First-principles data

Q: What does PBEsol (partly with r2SCAN force constants) + T-matrix and Boltzmann transport give for interstitial N in cubic BAs (F-43m) (charge +1, no free-carrier scattering, 1e20 defects/cm³) (remark: the same calculation in r2SCAN missed its lab check on dopants that give free carriers; from a small supercell, whose images affect the defect strongly; rough, as an atom is too loosely held to be harmonic; rough, as its distortion may be an artifact of one k-point)?
A: The lattice contribution to the thermal conductivity at 200 K is 173 W/m-K, the lattice contribution to the thermal conductivity at 400 K is 115 W/m-K and the lattice contribution to the thermal conductivity at 600 K is 91.6 W/m-K.

Q: What does PBEsol (partly with r2SCAN force constants) + T-matrix and Boltzmann transport give for Y on Sn's site in rutile SnO2 (P42/mnm) (charge -1, no free-carrier scattering, 1e20 defects/cm³, averaged over directions) (remark: the same calculation in r2SCAN missed its lab check on dopants that give free carriers; the defect's scattering is probably a little low)?
A: The lattice contribution to the thermal conductivity at 200 K is 51.7 W/m-K, the lattice contribution to the thermal conductivity at 400 K is 24.2 W/m-K and the lattice contribution to the thermal conductivity at 600 K is 15.7 W/m-K.